{"formula": "Sn4ZnTe5", "sg": "No. 139", "xc": "PET-OMat-S (machine-learned potential)", "formation energy per atom [eV/atom]": -0.3}
{"formula": "Ni2Al", "sg": "I4/mcm", "xc": "BEEF-vdW", "formation energy per atom [eV/atom]": -0.2}